Q: What does PBE0@PBE give for sinoite (Si2N2O) (+2% biaxial strain in the (100) plane, other dimensions held)?
A: The calculated Eg is 6.97 eV.

Q: What does r2SCAN meta-GGA give for Li2Fe3TeO8 (space group P63mc) (at 4.5 GPa) (remark: doubtful: so small a gap may close between the k-points)?
A: The calculated Eg is 0.06 eV.

Q: What does optB88-vdW give for cubic BaSrFeH6 (space group F-43m)?
A: The calculated Eg is 1.17 eV.

Task: estimate the HSE06@PBE result for zinc-blende SrO.
Answer: calculated Eg 4.02 eV
In experiments on SrO (Fm-3m), the band gap is 5.8 eV.